DFT results

YIrAl4Si2 (P4/mmm), zinc at the aluminum position (Zn_Al), substituted fraction x = 1/16 by PET-OMat-S (machine-learned potential) -> ΔE_sub 0.3 eV
SnSi4 (Cm), germanium at the silicon position (Ge_Si) (site 2 of 5), substituted fraction x = 1/24 by r2SCAN -> ΔE_sub 0.0 eV